## amorphous In-Ga-O with In:Ga = 1:1, nearest metal to an H on metal at an O vacancy holding one H (charge +1)
LAK ΔSCF on r²SCAN geometries results
remark: not checked against measurements; a learned potential made the glass; some sites include a lasting rearrangement of the glass
1σ of the Ga 2p CLS (N = 17 sites with Ga as that atom): 0.29 eV

## amorphous Ga-Zn-O with Ga:Zn = 1:5, nearest metal to an H on metal at an O vacancy holding one H (charge -1; with two electrons trapped on metals)
r²SCAN ΔSCF results
remark: not checked against measurements; a learned potential made the glass; some sites may ionize in a larger cell; most sites are probably less stable than at charge +1
1σ of the Ga 2p CLS (N = 4 sites with Ga as that atom): 0.37 eV